First-principles data

| formula | symmetry | case | functional | remark | E_form [eV/atom] | experiment |
|---|---|---|---|---|---|---|
| CrFeIrPt | Pmm2, #25 | (1,1) superlattice | BEEF-vdW | not the ground state; doubtful: it includes the strain energy of another functional's geometry | 0.0 | - |
| Zr4RuRh3 | Amm2 | - | PBEsol | - | -0.7 | - |
| digallium tritelluride (Ga2Te3) | I4_1md, #109 | - | WC | - | -0.2 | Ga2Te3 (α, F-43m): formation enthalpy -239 kJ/mol |
| Hf3Zr3FeSe2 | P31m, #157 | (2,2) superlattice | r2SCAN+rVV10 | - | -0.7 | - |